Calculated properties

orthorhombic B<sub>3</sub>PAsSb (Imm2) (at a pressure of 9 GPa) was studied in WC, where its V/N equals 13.4 Å3/atom.

Within optB88-vdW, Y2CF2 (P-3m1) is found to have a V/N of 14.8 Å3/atom.